- rhombohedral Bi$_{2}$Ga$_{2}$Se$_{3}$Te$_{3}$ [R3m]: rev-vdW-DF2 computed band gap 0.0 eV
- MgCdSeTe [R3m], +1% biaxial strain in the (10-10) plane: DFT-PBEsol computed band gap 0.8 eV
- trigonal In$_{2}$Al$_{4}$As$_{5}$Sb [P3m1]: r²SCAN0 computed band gap 2.1 eV
- trigonal TiV$_{2}$SSe$_{5}$ [P3m1]: rev-vdW-DF2 computed band gap 0.0 eV
- trigonal MgGeZnSe$_{3}$ [P3m1], under 1.5 GPa: DFT-HSE06 computed band gap 0.5 eV
- hexagonal MoGe$_{2}$ [P6$_{2}$22], biaxial ε$_{∥}$ = -1.5%, (0001) plane: DFT-HSE06 computed band gap 0.5 eV [measured: unstrained MoGe2 (phase not stated): band gap 0 eV (metallic, no gap)]
- cubic SrMnIn$_{3}$ [Pm-3m]: DFT-HSE06 computed band gap 0.0 eV
- Ta3Mo5 [Imm2], at 4 GPa: optB88-vdW computed band gap 0.0 eV
- hexagonal Hf$_{4}$MgGaN$_{2}$ [P-6m2]: WC computed band gap 0.0 eV
- triclinic La$_{2}$AgAuO$_{4}$ [P-1], uniaxial strain ∥ [010]: +2%, transverse dimensions constant: DFT-HSE06 computed band gap 3.1 eV
- Cs2LiScCl6 [Fm-3m]: evGW@r²SCAN computed band gap 8.5 eV
- tetragonal SrAg$_{2}$S$_{2}$ [I4/mmm]: optB88-vdW computed band gap 0.6 eV
- AlGaN2 [P3m1], P3m1 order with 12% unlike pairs: r²SCAN0 computed band gap 4.8 eV
- brownmillerite-type Sr$_{2}$In$_{2}$O$_{5}$, uniaxial strain ε = -1% along [010]: DFT-r2SCAN computed band gap 1.5 eV
- YCo [P63/mmc], on the lattice of YRu: DFT-PBEsol computed band gap 0.0 eV
- tetragonal Mn$_{5}$FeCo$_{4}$ [P4/mmm]: rev-vdW-DF2+SOC computed band gap 0.0 eV
- tetragonal Cs$_{2}$SCl$_{2}$Br$_{4}$ [I4/mmm]: DFT-HSE06 computed band gap 2.6 eV
- tetragonal Cs$_{2}$SnCl$_{2}$At$_{2}$ [I4/mmm], under 1 GPa: DFT-PBEsol computed band gap 1.2 eV
- trigonal Pb$_{2}$Zn$_{2}$SeTe$_{3}$ [P3m1]: PBE0 computed band gap 1.8 eV
- cubic Mg$_{2}$RuH$_{6}$ [Fm-3m], under 12 GPa: MS2 computed band gap 3.8 eV
- Sc4AlC2Pb [P-6m2]: DFT-HSE06 computed band gap 0.0 eV
- WTe3 [Cmcm]: HISS+SOC computed band gap 0.0 eV
- monoclinic HgBr$_{3}$ [C2]: RS-DDH computed band gap 3.6 eV
- TbPt4Au [F-43m]: DFT-HSE06 computed band gap 0.0 eV